Simulation summary

According to transition-state theory on HSE06-D3(BJ)//r2SCAN+rVV10, the reaction O-H* + Hf(NMe2)4 → O-Hf(NMe2)3* + HNMe2 (Hf(NMe2)4 = tetrakis(dimethylamido)hafnium) at a full inhibitor layer of butyl(dimethylamino)dimethylsilane (bound by SiMe2(nBu)(NMe2) + H* → SiC6H15* + C2H7N; 2.1 per nm²), less one molecule per cell, on amorphous SiO2 with 4.1 OH per 100 Å² of surface (1.45 nm² cell, gas at 10 Pa) (remark: not checked against measurements; from a constrained structure, not a true saddle; one patch of a glass that a learned potential made; the slab has a lower form; with estimated vibrations) has an Arrhenius activation energy for reaction from the adsorbed state (250 °C) of 0.17 eV, a log10 of the rate constant from the adsorbed state in s⁻¹ at 250 °C of 8.2, a log10 of the reverse rate constant in s⁻¹ at 250 °C of 3.1 and a lg of the reactive collision probability at the surface at 250 °C of -0.5.